c-silicon, zirconium interstitial, charge +1, spin 3/2, about Td symmetry, nucleus: Si with 4 Si at 2.35 to 2.36 Å, 5.96 Å from the atom with the most spin, mean of 12 alike
functional: r²SCAN on HSE06 geometries
remark: the isotropic part lacks core polarization
isotropic ²⁹Si hyperfine parameter A_iso: -3.93 MHz
²⁹Si dipolar hyperfine coupling T (A∥ = a_iso + 2T): -0.30 MHz